formula & space group & system & functional & result \\
\hline
yttrium rhodium tin silicide Y$_3$Rh$_9$Sn$_3$Si$_2$ & P-62m, no. 189 & - & DFT (r2SCAN) & density 9.28 g/cm³; energy above competing phases -64 meV/atom; cohesive energy 5.66 eV/atom; states at Fermi level 0.18 per eV per atom \\
tin molybdenum oxide SnMo$_2$O$_8$ & P-3m1, no. 164 & - & r2SCAN+rVV10 & density 4.35 g/cm³; energy above competing phases 61 meV/atom; cohesive energy 5.47 eV/atom \\
iron chromium sulfide Fe$_3$Cr$_5$S$_{12}$ & P3, no. 143 & - & DFT (r2SCAN) & density 3.87 g/cm³; energy above competing phases 45 meV/atom; cohesive energy 4.16 eV/atom \\
Ir$_3$Ge$_4$Si$_3$ & Im-3m, no. 229 & - & DFT (PBE) & density 9.77 g/cm³; energy above competing phases 110 meV/atom; cohesive energy 5.36 eV/atom; states at Fermi level 0.05 per eV per atom \\
LiScTl & P-6m2 & - & DFT (r2SCAN) & density 6.78 g/cm³; energy above competing phases 45 meV/atom; cohesive energy 2.85 eV/atom; states at Fermi level 0.50 per eV per atom \\
sodium cobalt fluoride Na$_5$Co$_2$F$_{12}$ & P1, no. 1 & - & r2SCAN+U & density 3.18 g/cm³; energy above competing phases 15 meV/atom \\
PbHgO2F2 & Fdd2 & - & DFT (r2SCAN) & density 9.22 g/cm³; energy above competing phases 114 meV/atom; cohesive energy 3.09 eV/atom \\
CsSn intermetallic & P4$_2$/nmc, no. 137 & - & DFT (r2SCAN) & density 4.23 g/cm³; energy above competing phases 13 meV/atom; cohesive energy 2.38 eV/atom \\
iridium hafnium silicide Ir$_2$HfSi & Fm-3m, no. 225 & - & DFT (r2SCAN) & density 15.80 g/cm³; cohesive energy 6.87 eV/atom \\
LiScCuGa intermetallic & F-43m, no. 216 & - & DFT (r2SCAN) & density 5.12 g/cm³; energy above competing phases 103 meV/atom \\
zirconium beryllium phosphide ZrBeP & P6$_3$/mmc, no. 194 & no spin & DFT (r2SCAN) & density 5.30 g/cm³; cohesive energy 5.18 eV/atom; states at Fermi level 0.47 per eV per atom \\
Ag2BiSe2 & P-3m1 & - & DFT (r2SCAN) & density 7.91 g/cm³; energy above competing phases 159 meV/atom; cohesive energy 2.71 eV/atom; states at Fermi level 0.35 per eV per atom \\